GeO2, doped with 10^18 cm⁻³ Al, grown at 900 °C with anion share 1 and 10^0 bar of hydrogen, annealed at 850 °C; r2SCAN (remark: hydrogen from H2 or its compound with the anion, whichever gives it the lower chemical potential); position of the Fermi level at 300 K 0.118 eV; log10 of the solid solubility limit in atoms/cm³ 20.30; dopant chemical potential relative to saturation -1.09 eV